Computed values

hexagonal Ru [P6₃/mmc, #194], P–vacancy complex, nearest neighbors of P: 12 Ru by RPBE on rescaled r²SCAN geometries (remark: not checked against measurements; the small cell strains the interstitial, raising its energy) => interstitial P–vacancy binding energy without zero-point correction (positive = attractive) 5.38 eV, P–vacancy binding energy (relative to interstitial P, positive for attraction, with r2SCAN ZPE correction) 5.46 eV
NiAl [Pm-3m], P trapped at a vacancy of Al, P next to 8 Ni and 6 Al by r²SCAN+rVV10 on rescaled r²SCAN geometries (remark: not checked against measurements; the lone vacancy reconstructs, with one Ni atom moved from its own site to a site of Al) => interstitial P–vacancy binding energy without zero-point correction (positive = attractive) 5.55 eV, P–vacancy binding energy (relative to interstitial P, positive for attraction, with r2SCAN ZPE correction) 5.58 eV